{"formula": "LuHS", "sg": "P-6m2", "xc": "r2SCAN meta-GGA", "density [g/cm³]": 8.23, "cohesive energy [eV/atom]": 4.91}
{"formula": "RbB3O5", "sg": "Fdd2", "xc": "DFT (PBE)", "density [g/cm³]": 2.56, "energy above competing phases [meV/atom]": 36, "cohesive energy [eV/atom]": 6.28}
{"formula": "titanium copper silicide TiCuSi", "sg": "P-62m", "xc": "DFT (PBE)", "density [g/cm³]": 5.57, "cohesive energy [eV/atom]": 4.97, "states at Fermi level [per eV per atom]": 0.77}
{"formula": "copper telluride CuTe", "sg": "Cmcm", "xc": "r2SCAN meta-GGA", "density [g/cm³]": 6.42, "cohesive energy [eV/atom]": 3.12, "states at Fermi level [per eV per atom]": 0.34, "measured": "CuTe (Pmmn): cohesive energy = 578 kJ/mol (heats of formation); CuTe (orthorhombic, Pmmn): density = 7.09 g/cm³ (298 K)"}
{"formula": "titanium rhenium fluoride TiReF8", "sg": "Cmmm", "xc": "r2SCAN meta-GGA", "density [g/cm³]": 5.24, "energy above competing phases [meV/atom]": 81, "cohesive energy [eV/atom]": 4.79}
{"formula": "KAuBr2", "sg": "I4/mcm", "xc": "r2SCAN+rVV10", "density [g/cm³]": 5.34, "cohesive energy [eV/atom]": 2.94}
{"formula": "sodium actinium rhenium oxide NaAcRe2O6", "sg": "Cmcm", "xc": "r2SCAN meta-GGA", "density [g/cm³]": 9.56, "energy above competing phases [meV/atom]": 114, "cohesive energy [eV/atom]": 5.86}
{"formula": "NaFe(TeO3)2", "sg": "P21/c", "xc": "r2SCAN meta-GGA", "density [g/cm³]": 5.39, "cohesive energy [eV/atom]": 4.10}
{"formula": "lead oxide PbO2", "sg": "P-3m1", "xc": "r2SCAN+rVV10", "density [g/cm³]": 9.25, "cohesive energy [eV/atom]": 3.81, "measured": "PbO2 (P42/mnm): cohesive energy = 232 kcal/mol; PbO2 (plattnerite, P42/mnm): density = 9.42 g/cm³ (natural mineral)"}
{"formula": "LaOHSe", "sg": "P4/nmm", "xc": "r2SCAN meta-GGA", "density [g/cm³]": 5.00, "energy above competing phases [meV/atom]": 43, "cohesive energy [eV/atom]": 5.06}
{"formula": "potassium copper oxide K4CuO4", "sg": "P-421c", "xc": "r2SCAN meta-GGA", "density [g/cm³]": 2.92, "cohesive energy [eV/atom]": 3.17}
{"formula": "thorium manganese cobalt silicide Th3Mn2Co2Si4", "sg": "Immm", "xc": "r2SCAN meta-GGA", "density [g/cm³]": 8.43, "cohesive energy [eV/atom]": 5.41, "states at Fermi level [per eV per atom]": 0.651}